* UCoGa5 (P4/mmm): r2SCAN formation energy from the elements -0.38 eV per atom